Computed values

compound & system & theory & remark & ground-state partial charge on Ge from Bader analysis [e] & Bader charge on core-ionised Ge, counting the hole's positive charge [e] \\
\hline
bare Ge(100) p(2×2) surface with tilted dimers & surface Ge atom (bonded to 3 Ge, and to As of the adsorbate; 0.4 Å below the adsorbate-free surface's top heavy atom) beside reacted AsH3 (split into AsH2 (on Ge) and H (on Ge)), at a coverage of 0.78/nm² & r²SCAN on r²SCAN+rVV10 geometries & other products may be lower & 0.07 & -0.28 \\